DFT results

## Ca-Ir-In compound CaIr2In9 [P6/mmm, No. 191], using the BaIr2In9 cell parameters
TM results
density of states within about 0.4 eV of the Fermi level: 0.322 states/eV per atom

## Zr-Ta-Pt-Pd compound Zr3TaPt4Pd8 [I4/mmm, No. 139]
PET-OMat-S (machine-learned potential) results
bulk modulus: 189 GPa

## LiAgC2 (lithium silver carbide) [P-6m2, No. 187], -1.5% (0001) biaxial strain
DFT (r2SCAN) results
mean electron mass: 0.32 electron masses

## Nb-Mo-Ru compound Nb3Mo2Ru [Cmmm, No. 65]
SOGGA results
density of states within about 0.4 eV of the Fermi level: 0.592 states/eV per atom

## Rb2BaCd2S4 [C2/m]
hybrid DFT (HSE06) results
calculated band gap: 2.7 eV

## BaHgAsF [P4/nmm, No. 129], under 4.5 GPa
DFT (LDA) results
calculated band gap: 0.0 eV

## Mn-Fe-Co-Ni compound MnFeCo2Ni [Fmm2, No. 42], +2.4% (001) biaxial strain
SevenNet-0 (machine-learned potential) results
remark: doubtful: it relaxed to a cell whose proportions differ from the given one's by over 8%
energy relative to the unstrained cell: 17.75 meV/atom
mean in-plane stress, positive in tension: 9.019 GPa

## AgRhGeS4 [Imma, No. 74]
SCAN+rVV10 results
onset of strong absorption (10 per μm): 1.746 eV
reflectance at 589 nm: 37.90 %
refractive index at 589 nm: 3.955
extinction coefficient at 589 nm: 0.962
refractive index at 193 nm: 2.068
extinction coefficient at 193 nm: 1.792